First-principles data

MACE-MPA-0 (machine-learned potential) run on Pd2Ni2SnGe (P-1) finished: volume per atom = 15 Å3/atom
DFT (r2SCAN) run on MgHfZrAg(1 1 0) slab (P4mm), 11.1 Å film finished: vacuum work function = 3.8 eV
DFT (r2SCAN) run on MgSc6Ir5(0 0 1) slab (Immm), 6.9 Å film finished: specific surface energy = 1.9 J/m2
r2SCAN+rVV10 run on NiBi2F8 (C2/m) (remark: not the ground state; doubtful) finished: directional harmonic mean hole mass ⟨1/m_h*⟩⁻¹ = 7.103 mₑ
vdW-DF3-opt1 run on La3N2S (P-3m1), (11-20) surface, 9.5 Å film finished: DOS within ~0.2 eV of E_F = 0.379 states/eV per atom
DFT (r2SCAN) run on B3 lithium chloride, Zn atom occupying a Li lattice site, 1 in 27 finished: lattice parameter a = 5.495 angstrom, mean distance between the dopant and its 4 nearest neighbours = 2.610 angstrom, change in average atomic volume = 1.549 %
DFT (r2SCAN) run on Ti4InBiN2 (P-6m2) finished: E_form = -1.1 eV/atom
hybrid DFT (HSE06) run on Sc2RhGa3 (P63/mmc), Zn atom occupying a Ga lattice site, 1 in 18 finished: substitution energy E_sub = 0.4 eV